Calculations on GeMnSe4 [P2/m] (ferromagnetic (001) planes stacked antiferromagnetically) with v2-sregTM yield a total magnetic moment per atom of 0.00 Bohr magnetons per atom.
With HSE06, we obtain for HfO6TaV2 [R3] (pressure: 15 GPa) a total magnetic moment per atom of 0.10 Bohr magnetons per atom.
Calculations on Co2Ta [Fd-3m] ((001)-plane biaxial strain: +1.5%) with MS0 yield a total magnetic moment per atom of 0.90 Bohr magnetons per atom.
With LDA+SOC, we obtain for Pd5SiV [P4/mmm] (constrained to the TiPd5Si lattice) a total magnetic moment per atom of 0.19 Bohr magnetons per atom.
With LDA (VWN), we obtain for InMn2Rh3 [P4/mmm] (+1.6% uniaxial strain along [001], other dimensions held) a total magnetic moment per atom of 1.37 Bohr magnetons per atom.
Calculations on O8ScTa2V [P2] ((001)-plane biaxial strain: +1.5%) with PBEsol yield a total magnetic moment per atom of 0.17 Bohr magnetons per atom.
Calculations on Mn4Ni5 [I4/mmm] ((001)-plane biaxial strain: +1.5%) with PBEsol (remark: not the ground state) yield a total magnetic moment per atom of 1.60 Bohr magnetons per atom.
Calculations on CrPdPtRh [P4mm] ((100)-plane biaxial strain: -1.5%) with r²SCAN yield a total magnetic moment per atom of 0.00 Bohr magnetons per atom.
Calculations on Mn7Ni3 [C2/m] with HSE06 (remark: not the ground state) yield a total magnetic moment per atom of 2.12 Bohr magnetons per atom.
With r²SCAN, we obtain for GaMgNiO4 [Imma] ((100)-plane biaxial strain: +0.5%) a total magnetic moment per atom of 0.14 Bohr magnetons per atom.
Calculations on Co2FeMn3Ni6 [Pmm2] (constrained to the Mn3FePt2Ni6 lattice) with r²SCAN yield a total magnetic moment per atom of 1.87 Bohr magnetons per atom.
With BEEF-vdW, we obtain for CrRu [Pm-3m] a total magnetic moment per atom of 1.00 Bohr magnetons per atom.
With LDA, we obtain for CaCoGe2Ni [I-4m2] ((001)-plane biaxial strain: -1%) a total magnetic moment per atom of 0.00 Bohr magnetons per atom.
With r²SCAN, we obtain for Ni4Sn [R-3m] a total magnetic moment per atom of 0.43 Bohr magnetons per atom.
Calculations on FeGaI6 [Cm] (at 0.5 GPa) with r²SCAN+D3(BJ) yield a total magnetic moment per atom of 0.62 Bohr magnetons per atom.
Calculations on FeIr2V [Pmmm] with LDA yield a total magnetic moment per atom of 0.57 Bohr magnetons per atom.
With HSE06, we obtain for Au3Ni4 [I4/mmm] a total magnetic moment per atom of 0.41 Bohr magnetons per atom.
Calculations on FeIr3 [Pm-3m] (uniaxial strain ε = -0.8% along [001]) with BEEF-vdW yield a total magnetic moment per atom of 0.00 Bohr magnetons per atom.
With SCAN+rVV10, we obtain for CdGd3O [R-3m] a total magnetic moment per atom of 0.00 Bohr magnetons per atom.
Calculations on Co2Ga2HfMg2Zr [P-4m2] (constrained to the Mg2HfZrRh2Ga2 lattice) with revTPSS yield a total magnetic moment per atom of 0.31 Bohr magnetons per atom.
With PBEsol+SOC, we obtain for SrCuMnGe2 [I-4m2] a total magnetic moment per atom of 0.67 Bohr magnetons per atom.
Calculations on Co8MoTi2W [P3m1] (under +3.6% shear between [0001] and [1-100]) with r²SCAN (remark: doubtful) yield a total magnetic moment per atom of 0.96 Bohr magnetons per atom.
With r²SCAN, we obtain for Ba3FeO9Sn2 [P-3m1] (pressure: 2.5 GPa) a total magnetic moment per atom of 0.27 Bohr magnetons per atom.
With PBEsol, we obtain for Ga5RuU [P4/mmm] (uniaxial strain ε = +0.8% along [001]) a total magnetic moment per atom of 0.00 Bohr magnetons per atom.